DFT results

Compound	Symmetry	System	Functional	Result
BaB2C2	I4/mcm	-	DFT (r2SCAN)	atomic volume 13 Å3/atom
Sn3F8	P21/c	-	rev-vdW-DF2	computed electronic band gap 3.3 eV
LaH2S2Cl	P21/m	-	DFT (r2SCAN)	atomic volume 20 Å3/atom
ThMgN₂	P3m1, #156	-	r²SCAN+rVV10	electron density-of-states effective mass 4.13 mₑ; electron effective mass in the lightest direction 0.99 mₑ; heaviest principal electron mass 1.45 mₑ; splitting between the lowest and next conduction bands at the conduction band minimum 1.83 eV; hole DOS mass 2.45 mₑ; hole effective mass in the lightest direction 0.67 mₑ
CuZrSiP	P4/nmm, #129	-	r²SCAN+rVV10, from the optical spectrum	free-carrier plasma energy 3.26 eV
Zr2GaSb3	P-4m2	-	DFT (r2SCAN)	intrinsic resistivity at 300 K 31 μΩ·cm
Ru2H	P-31m	-	time-dependent LDA	TDDFT principal electron energy-loss peak position 30.8 eV
HoCs₃S₃	C2/m, #12	-	r²SCAN+rVV10	ΔEf -1.7 eV/atom
InSb2S4Cl	C2/m	-	r²SCAN+rVV10	crystal density 4.74 g cm⁻³; decomposition energy (negative if stable) 28 meV atom⁻¹; E_coh per atom 3.32 eV/atom
Cd₂LaI₇	C2/m, #12	-	DFT (r2SCAN)	electron effective mass m* 1.11 mₑ
Nb₂PTe₂	P3̄m1, #164	-	r²SCAN+rVV10	majority-minus-minority spin polarisation of the current 0.0 %; rms Fermi velocity 5.15 10⁵ m/s; smallest principal value of the plasma frequency tensor 0.91 eV; resistivity–MFP product 21.7 10⁻¹⁶ Ω m²; product of bulk resistivity and mean free path along the most favourable axis 14.9 10⁻¹⁶ Ω m²; ρλ figure of merit along the least favorable axis 271.2 10⁻¹⁶ Ω m²
ordered Ba₀.₅Sr₀.₅Br₂	Pmc2₁, #26	element: Sr	r²SCAN+rVV10, harmonic	RMS displacement of Sr along one axis at 298 K (r2SCAN) 0.148 angstrom
sodium magnesium orthophosphate	P2₁, #4	-	r²SCAN+rVV10	net magnetization 0.0 μ_B/atom
AgTlNa₂Br₄	P4/mmm, #123	-	DFT (r2SCAN)	atomic volume 29 Å3/atom
Ag₃Cs₃Sb₂	R3̄m, #166	temperature: 600, carriers: holes, doping: 19	DFT (r2SCAN)	relative contribution of polar optical phonons to hole scattering in the pure crystal at 600 K 94 %; hole deformation potential Ξh 0.5 eV; ion-clamped dielectric constant passed to AMSET 6.7
Na₅SiP₃	C2/m, #12	-	DFT (r2SCAN)	ΔEf -0.5 eV/atom